Calculated properties

orthorhombic Na2NiO3 (Fddd), element: O, face: (1 0 3); r²SCAN+U; formation energy of a surface O vacancy: 0.76 eV
Sr7Ag2O12 (R32), element: O; DFT (r2SCAN); formation energy of a surface O vacancy: -0.04 eV
high-pressure delta-vanadium pentoxide, element: O; r²SCAN+U; formation energy of a surface O vacancy: 1.66 eV
tetragonal Ca10Cr9NiO40 (I-4m2), element: O; r²SCAN+U; formation energy of a surface O vacancy: -1.16 eV
inverse spinel magnesium ferrite (P4122), element: O; DFT (r2SCAN); formation energy of a surface O vacancy: 3.42 eV
monoclinic O6TeW (P2/c); r²SCAN+U; formation energy of a surface O vacancy: 2.38 eV
orthorhombic lithium copper vanadate, element: O; r²SCAN+U; formation energy of a surface O vacancy: 3.59 eV
monoclinic CoLi2O3 (C2/m), element: O; r²SCAN+U; formation energy of a surface O vacancy: 1.42 eV
Ti3O5 (C2/m); r²SCAN+U; formation energy of a surface O vacancy: 5.35 eV
monoclinic MgO16Sr8V3 (C2/m), element: O; r²SCAN+U; formation energy of a surface O vacancy: 3.52 eV
cubic HfV2O7 (hafnium pyrovanadate) (Pa-3), element: O; r²SCAN+U; formation energy of a surface O vacancy: 3.25 eV
Tl4Ca8FeTiTa10O39 (P1), element: O; DFT (r2SCAN); formation energy of a surface O vacancy: 3.02 eV
monoclinic NiV2O6 (nickel metavanadate) (C2/m), element: O, face: (1 0 -1); r²SCAN+U; formation energy of a surface O vacancy: 2.58 eV
CaFeSiO5 (C2/c), element: O; DFT (r2SCAN); formation energy of a surface O vacancy: 0.62 eV
cubic O7TaTiV (P213), element: O; DFT (r2SCAN); formation energy of a surface O vacancy: 3.52 eV
rhombohedral MoO6Te (R-3), element: O; r²SCAN+U; formation energy of a surface O vacancy: 0.78 eV
tetragonal Ba3O5V (I4/mcm); r²SCAN+U; formation energy of a surface O vacancy: 4.88 eV
double perovskite La2LiMoO6, element: O; r²SCAN+U; formation energy of a surface O vacancy: 4.25 eV
BiVO5 (C2/c), element: O; DFT (r2SCAN); formation energy of a surface O vacancy: -0.12 eV
orthorhombic O15SrV10 (Cmce); r²SCAN+U; formation energy of a surface O vacancy: 4.35 eV
orthorhombic MnO2 (manganese dioxide) (Pbca), element: O; DFT (r2SCAN); formation energy of a surface O vacancy: 1.58 eV
monoclinic CdO3V (P21/c), element: O; r²SCAN+U; formation energy of a surface O vacancy: 2.38 eV
orthorhombic CuFeO5P (Pnma), element: O; r²SCAN+U; formation energy of a surface O vacancy: 2.91 eV
rhombohedral Gd2O10Th2U (R-3m), element: O; DFT (r2SCAN); formation energy of a surface O vacancy: 3.53 eV
trigonal La2O12Te3 (P-3m1), element: O, face: (0 0 1); DFT (r2SCAN); formation energy of a surface O vacancy: 1.49 eV
orthorhombic FeO16Sn3Ti4 (Cmmm); r²SCAN+U; formation energy of a surface O vacancy: -0.26 eV
K8Sr8BiV7O32 (P1); DFT (r2SCAN); formation energy of a surface O vacancy: 0.43 eV
orthorhombic CaFe2HO9P2 (Pbam); r²SCAN+U; formation energy of a surface O vacancy: 4.47 eV
monoclinic Ni2O8Si2Ti (P21), element: O, u: Ti 4; r²SCAN+U with 4 eV on Ti; formation energy of a surface O vacancy: 2.89 eV
rhombohedral Ba6MnNb4O18 (R-3m), element: O; DFT (r2SCAN); formation energy of a surface O vacancy: 2.26 eV
Cs2PbW3O12 (R32), element: O; DFT (r2SCAN); formation energy of a surface O vacancy: -0.38 eV
rhombohedral O10Th2UY2 (R-3m), element: O; DFT (r2SCAN); formation energy of a surface O vacancy: 3.90 eV